Simulation summary

formula	symmetry	functional	result
C₄H₉ClO₂S	P2₁/c	r2SCAN+rVV10	hole effective mass m_h* at 3° from [100] 12 m_e
Rb2KYF6	P21/c	r2SCAN	B_0 34 GPa